optB88-vdW run on monoclinic Li2LaBiTe4 (space group No. 10) finished: computed direct band gap = 1.408 eV
HSE06 hybrid DFT run on trigonal BaLuO6Cl (space group No. 149) finished: computed direct band gap = 3.009 eV
HSE06+D3 run on bcc SF6 (space group Im-3m), at 8 GPa finished: computed direct band gap = 9.610 eV
HISS run on tetragonal Cs3CdH5 (space group No. 140) finished: computed direct band gap = 3.991 eV
HSE06 hybrid DFT run on tetragonal ordered In0.4Al0.6As (space group No. 119), at 1 gigapascals finished: computed direct band gap = 1.771 eV
HSE06 hybrid DFT run on rhombohedral MgPdO3 (space group No. 148) finished: computed direct band gap = 3.546 eV
SOGGA11-X run on tetragonal Ag2TeI4 (space group No. 87) finished: computed direct band gap = 4.070 eV
HSE06 hybrid DFT run on BiTaSe4 (space group I41/a) finished: computed direct band gap = 1.088 eV
DD-PBE0 run on K2NiF4-type Rb2MgF4, uniaxial strain ε = +1% along [100] (remark: doubtful: the differences between the cells may be largely numerical noise or rounding) finished: computed direct band gap = 12.06 eV
DD-PBE0 run on InGaSe2 (space group P3m1), at 1.5 GPa finished: computed direct band gap = 1.196 eV
WC run on γ-germanium nitride, uniaxial strain ε = +1.5% along [111] finished: computed direct band gap = 1.998 eV
WC run on BaSn2Te3 (space group P-3m1) finished: computed direct band gap = 0.708 eV
HSE06 hybrid DFT run on triclinic Zn2Ge2P2SbAs (space group No. 1), biaxial ε_∥ = +0.8%, (001) plane finished: computed direct band gap = 1.137 eV, energy difference ΔE with respect to the unstrained lattice = 1.012 meV atom⁻¹, mean in-plane stress σ_∥ (positive = tensile) = 0.879 GPa
HSE06 hybrid DFT run on rhombohedral CsLi2Sb (space group No. 166) finished: computed direct band gap = 1.129 eV
DSH run on orthorhombic Ga2Al3As3Sb2 (space group No. 44) finished: computed direct band gap = 1.509 eV
evGW@r2SCAN run on Sc3GaO6 (space group P-3m1) finished: computed direct band gap = 4.817 eV